Calculated properties

r2SCAN run on GaN in P6_3mc, Li_Ga at an a-type edge threading dislocation, Burgers vector 1/3⟨11-20⟩, line along [0001], glide plane (1-100), core structure: 5/7 ring, one defect per 10.4 Å of line finished: nearest-neighbour distance of Li in the bulk, charge state -2 = 2.04 Å, Löwdin partial charge of Li in the bulk for the -2 charge state = 0.78 e